Computed values

- trigonal Y₃Bi₂S (space group P3̄m1), (112̄0) facet, 8.4-Å-thick slab: HSEsol (remark: doubtful) work function 3.59 eV
- hexagonal BaAg₂ (space group P6/mmm), (112̄0) facet, 14.4-Å-thick slab: optB88-vdW work function 3.21 eV
- ordered Sb₂S₀.₅Te₂.₅, neutral S-on-Sb antisite (S_Sb) (site 3 of 4) in a sheet, calculated in a cell of 20 atoms: DFT (PBEsol) (remark: doubtful) work function 4.96 eV
- tetragonal BaCuAlSi₂ (space group I4̄m2), (100) facet, 8.7-Å-thick slab: DFT (PBEsol) work function 3.40 eV